phonons at Γ and the response to a field (r²SCAN+rVV10) run on Li2HgSnTe4 (I-42m) finished: low-frequency dielectric constant used as input to AMSET = 12.7, effective phonon energy for polar optical scattering = 11 meV
DFT-r2SCAN run on ZrTcSb (Pnma) finished: computed band-gap energy = 0.00 eV
r²SCAN with independent particles and HSE06's gap, where absorption reaches 1 per μm run on LiMg2TcN4 (Cmc21) finished: photon energy at which the absorption coefficient reaches 1 μm⁻¹ = 3.36 eV
DFT-r2SCAN run on Cs2LiGaF6 (P-3m1) finished: optical dielectric constant = 2.18, frequency of the softest optical mode at the Brillouin-zone center = 47 cm⁻¹, frequency of the highest optical mode at the Γ point (LO–TO splitting included) = 574 cm⁻¹
an independent-particle absorption spectrum (r²SCAN, shifted to HSE06's gap) run on Na2Ba2UO2S4 (P-1) finished: independent-particle electronic dielectric constant = 4.57, polarization-dependent absorption edge shift = 0.22 eV, computed offset of the absorption edge above Eg = 0.24 eV
r²SCAN, averaged at 300 K run on CaMg5SbAs3 (P3m1) finished: mean hole effective mass mh* = 0.72 m₀
DFT-HSE06 run on Ba2Bi2O5 (Pbam) finished: computed direct gap Eg^dir = 1.74 eV
r²SCAN+rVV10 run on Pb2SbCl (P-6m2) finished: total magnetic moment per atom = 0.00 μ_B/atom